Computed values

formula	system	functional	remark	result
SiHF₂ adsorbed on the Si-terminated (112) surface of tetragonal MoSi₂	-	optB88-vdW//rev-vdW-DF2	the same calculation in rev-vdW-DF2 missed its lab check; some starts fell apart, so it may be short-lived	formation energy taking HF(g), SiH₄(g) and H₂(g) as reference states -3.37 eV
amorphous SiO₂ surface with an OH density of 4.1 nm⁻²	reaction [C5H13O2Si]* + Ru(tmm)(CO)3 → [C5H13O2Si]Ru(tmm)(CO)2* + CO (Ru(tmm)(CO)3 = tricarbonyl(trimethylenemethane)ruthenium) at a full inhibitor layer of trimethoxy(propyl)silane (bound by Si(nPr)(OMe)3 + H* → SiC5H13O2* + CH4O; 2.8 per nm²), supercell area of 1.45 nm²	rev-vdW-DF2//r2SCAN+rVV10	not checked against measurements; one patch of a glass that a learned potential made; the slab has a lower form	energy of the adsorbed products relative to the separated reactants 1.24 eV